Calculated properties

a-InGaZnO (In:Ga:Zn = 1:3:6), O atom (bonded to 2 Ga and 1 Zn; 2.03 Å from the defect) at an O vacancy (charge +2; the missing O was bonded to 1 Ga and 2 Zn; nearest metals Ga at 1.8 Å, Zn at 2.6 Å, Zn at 3.0 Å, Zn at 3.3 Å and Zn at 3.5 Å)
functional: r2SCAN
remark: such values missed their lab check; a learned potential made the glass; includes a lasting rearrangement of the glass
¹⁷O quadrupole coupling constant (C_Q): -5.44 MHz
ηQ: 0.77

12.3 Si atoms per nm² between two hcp Ru(0001) crystals, lower layer first, close-packed rows parallel
functional: r2SCAN
remark: an idealized interface; a lower structure may exist
Q_Bader/A of the Si: 7.3 e/nm²

complexation of aqueous [MoO₂(OH)₂(H₂O)] by H₂O₂ to form [MoO₂(O₂)(H₂O)₂] with loss of H₂O, ligand, in any protonation state: peroxide
functional: PBE0-D3(BJ)/SMD//B3LYP-D4 with no outer waters
remark: not checked against measurements, and ωB97M-V/SMD's mean absolute error on binding constants is 8.1 log units
log K value for the reaction at 25 °C: 0.7

gas-phase dissociative ionization e⁻ + Te(OH)(OiPr) → Te(OiPr)⁺ + OH + 2 e⁻
functional: B2GP-PLYP-D3(BJ)//ωB97X-D3(BJ)
remark: not checked against measurements
thermodynamic energy threshold E_thr at 0 K: 10.77 eV

organosilicate glass (SiCOH) with CH2 as a quarter of its bridges (modelled as Si32C16O48H32), reaction Si-C + HF → Si-F + H-C of one molecule with one Si-C bond, at one 1.85 Å bond picked as typical, with the attacked Si bonded to 2 O and 2 C, and the leaving C to 2 H and 2 Si at angles of 105°, 109° and 118° to the bond
functional: PBE0-D3(BJ) on r2SCAN+rVV10 geometries
remark: the same calculation in r2SCAN+rVV10 missed its lab check on reaction energies; the glass is a bond-switching model
product-state energy with the free molecule plus empty glass as the zero of energy (negative = more stable): -0.58 eV

an extra O atom in amorphous Ru37Ta37N26, in one cell, at the highest saddle of the easiest endless path, with nearby atoms Ta 1.97, Ta 1.97, Ru 2.18 Å away, without zero-point energy
functional: r2SCAN
remark: not checked against measurements; an unconverged hop may be higher; for H in metallic glasses such barriers are mostly above the measured ones; a learned potential made the glass
permeation activation energy EP per atom relative to O₂ gas in its triplet state: -1.08 eV
diffusion energy barrier: 1.91 eV

polar orthorhombic (Pca21) Hf0.5Zr0.5O2, (011) film at -2% biaxial strain, one quasi-random Hf16Zr16O64 cell
functional: LDA
remark: not checked against measurements
a lattice parameter: 5.094 Å
unit-cell edge b: 5.006 Å
cell parameter c: 5.007 Å

amorphous SiO₂ with 4.1 OH/nm², reaction O-[C2H6ClSi]* + HfCl4 → O-HfCl3* + [C2H6ClSi]Cl at a full inhibitor layer of dichlorodimethylsilane (bound by SiMe2Cl2 + H* → SiC2H6Cl* + HCl; 2.8 per nm²), cell footprint 1.45 nm²
functional: r2SCAN+rVV10
remark: not checked against measurements; one patch of a glass that a learned potential made; the slab has a lower form
transition-state energy relative to the separated reactants: 1.44 eV
activation barrier relative to the adsorbed state: 1.92 eV
energy change of reaction from isolated reactants to adsorbed products: 0.12 eV
reaction energy between isolated reactants and isolated products: 0.43 eV

aqueous cleavage of the Ga-N bond of [Ga(OH)3-NH2]⁻ (a cluster model of GaN in an alkali) by water, pure-water hydrolysis, 3 explicit water molecules added
functional: B3LYP-D4/C-PCM
remark: this method missed its lab check; the metal has fewer neighbors than in many solids, so may react far more easily than its film; the metal may hold too few waters; ωB97M-V's barriers on metals are below measured ones
Gibbs free energy increase at 25 °C between the two points that define the ωB97M-V barrier: 4.6 kJ/mol

a free-standing (011) film of 8 cation layers cut from monoclinic (P21/c) Hf0.5Zr0.5O2, Hf and Zr in alternate planes, bare
functional: r2SCAN+rVV10
remark: not checked against measurements; the k-mesh can miss a band edge
EA (bulk band edge, mean of both faces): 2.04 eV

amorphous In-Ga oxide (In:Ga = 3:1), O atom (bonded to 3 In; 2.52 Å from the defect) at interstitial H (charge -1; as H on metal; nearest metals In at 1.8 Å, In at 2.1 Å, In at 3.1 Å, In at 3.5 Å and In at 3.7 Å)
functional: r2SCAN
remark: such values missed their lab check; a learned potential made the glass; usually not the lowest form at this charge
¹⁷O quadrupole coupling constant (C_Q): 3.34 MHz
ηQ: 0.28

clean amorphous InGaZnO₄, O atom (bonded to H and C, and to Zn of the surface; donating an H bond to O) of intact adsorbed iPrOH, adsorbed at a surface density of 0.86 × 10¹⁴ per cm²
functional: PBEsol ΔSCF on r2SCAN+rVV10 geometries
remark: not checked against measurements; one small patch, and a learned potential made the glass
core-level O 1s binding-energy shift (relative to O bonded to H and C in gaseous iPrOH): 0.10 eV